Formula  Case  Functional  Remark  Result
interstitial H in amorphous In-Si-Zn oxide (In:Si:Zn = 3:1:2)  145-atom sample no. 4  r²SCAN + transition-state theory  a learned potential made the glass; not checked against measurements  ratio of the proton's diffusivity to the deuteron's (at 100 °C) 1.2; ratio of the proton's diffusivity to the deuteron's (at 200 °C) 1.3; ratio of the proton's diffusivity to the deuteron's (at 300 °C) 1.3; ratio of the proton's diffusivity to the deuteron's (at 400 °C) 1.3
interstitial H in non-crystalline In-Ga oxide of metal ratio In:Ga = 1:1  180-atom sample no. 1  r²SCAN + transition-state theory  a learned potential made the glass; not checked against measurements  ratio of the proton's diffusivity to the deuteron's (at 100 °C) 1.3; ratio of the proton's diffusivity to the deuteron's (at 200 °C) 1.3; ratio of the proton's diffusivity to the deuteron's (at 300 °C) 1.3
interstitial hydrogen in amorphous indium tin zinc oxide (In:Sn:Zn = 4:1:1)  150-atom sample no. 2  r²SCAN + transition-state theory  a learned potential made the glass; not checked against measurements  ratio of the proton's diffusivity to the deuteron's (at 100 °C) 1.6; ratio of the proton's diffusivity to the deuteron's (at 200 °C) 1.6; ratio of the proton's diffusivity to the deuteron's (at 300 °C) 1.6; ratio of the proton's diffusivity to the deuteron's (at 400 °C) 1.5
interstitial hydrogen in amorphous indium gallium zinc oxide (In:Ga:Zn = 1:3:2)  168-atom sample no. 3  r²SCAN + transition-state theory  a learned potential made the glass; not checked against measurements  ratio of the proton's diffusivity to the deuteron's (at 100 °C) 1.5; ratio of the proton's diffusivity to the deuteron's (at 200 °C) 1.5; ratio of the proton's diffusivity to the deuteron's (at 300 °C) 1.5; ratio of the proton's diffusivity to the deuteron's (at 400 °C) 1.5
interstitial hydrogen in amorphous indium gallium zinc oxide (In:Ga:Zn = 4:1:1)  174-atom sample no. 2  r²SCAN + transition-state theory  a learned potential made the glass; not checked against measurements  ratio of the proton's diffusivity to the deuteron's (at 100 °C) 3.0; ratio of the proton's diffusivity to the deuteron's (at 200 °C) 2.3